Simulation summary

Within r2SCAN, an In atom (neighbours O at 2.07, 2.15, 2.23 and 2.27 Å; nearest metal Ga at 3.15 Å; 5.0 Å from the defect) at an O vacancy holding one H (charge 0; as H on metal; the missing O was bonded to 3 Ga; nearest metals Ga at 1.6 Å, Ga at 2.2 Å, Ga at 2.6 Å, Ga at 2.8 Å and Ga at 3.1 Å) in indium gallium oxide (amorphous, 1 In per 2 Ga) (remark: not checked against measurements; a learned potential made the glass; this method's Ga and In couplings were 30 to 70% too small in two measured radicals; the isotropic part lacks core polarization; this form is never the stable one in HSE06) is found to have an isotropic ¹¹⁵In hyperfine coupling of 1829 MHz, a principal ¹¹⁵In hyperfine value (smallest in size) of 1777 MHz, a principal ¹¹⁵In hyperfine value (middle in size) of 1782 MHz and a principal ¹¹⁵In hyperfine value (largest in size) of 1928 MHz.

Within HSE06 on r2SCAN geometries, an In atom (neighbours O at 2.10, 2.14, 2.15, 2.16 and 2.36 Å; nearest metal In at 3.23 Å; 3.93 Å from the defect) at an O vacancy with one H 3.6 Å away (charge 0; as H on metal; the missing O was bonded to 2 In and 2 Zn; the metals nearest to the vacant site are In at 1.9 Å, In at 2.2 Å, Zn at 2.3 Å, Zn at 2.5 Å and In at 3.5 Å) in amorphous mixed oxide of indium, gallium and zinc in the atomic proportions 1:1:4 (remark: not checked against measurements; a learned potential made the glass; it may ionize in a larger cell; this method's Ga and In couplings were 30 to 70% too small in two measured radicals; the isotropic part lacks core polarization; this form is never the stable one in HSE06) is found to have an isotropic ¹¹⁵In hyperfine coupling of 47.4 MHz, a principal ¹¹⁵In hyperfine value (smallest in size) of 45.9 MHz, a principal ¹¹⁵In hyperfine value (middle in size) of 46.1 MHz and a principal ¹¹⁵In hyperfine value (largest in size) of 50.3 MHz.

An In atom (neighbours O at 2.15, 2.16, 2.19, 2.20, 2.33 and 2.60 Å; nearest metal Zn at 3.16 Å; 3.96 Å from the defect) at an O vacancy holding one H (charge 0; as H on metal; the missing O was bonded to 1 In, 1 Ga and 1 Zn; nearest metals In at 2.0 Å, Zn at 2.2 Å, Ga at 2.4 Å, Zn at 3.1 Å and Zn at 3.2 Å) in amorphous mixed oxide of indium, gallium and zinc in the atomic proportions 1:1:2 was studied in r2SCAN (remark: not checked against measurements; a learned potential made the glass; it may ionize in a larger cell; this method's Ga and In couplings were 30 to 70% too small in two measured radicals; the isotropic part lacks core polarization; this form is never the stable one in HSE06), where its isotropic ¹¹⁵In hyperfine coupling equals 164 MHz, its principal ¹¹⁵In hyperfine value (smallest in size) equals 162 MHz, its principal ¹¹⁵In hyperfine value (middle in size) equals 162 MHz and its principal ¹¹⁵In hyperfine value (largest in size) equals 168 MHz.

Within r2SCAN, an In atom (neighbours O at 2.11, 2.14, 2.14, 2.19 and 2.35 Å; nearest metal In at 3.09 Å; 2.5 Å from the defect) at an O vacancy holding one H (charge 0; as H on metal; the missing O was bonded to 4 In; nearest metals In at 2.4 Å, In at 2.5 Å, In at 2.5 Å, In at 2.5 Å and In at 2.6 Å) in amorphous In2O3 (remark: not checked against measurements; a learned potential made the glass; it may ionize in a larger cell; this method's Ga and In couplings were 30 to 70% too small in two measured radicals; the isotropic part lacks core polarization; this form is never the stable one in HSE06) is found to have an isotropic ¹¹⁵In hyperfine coupling of 491 MHz, a principal ¹¹⁵In hyperfine value (smallest in size) of 462 MHz, a principal ¹¹⁵In hyperfine value (middle in size) of 464 MHz and a principal ¹¹⁵In hyperfine value (largest in size) of 546 MHz.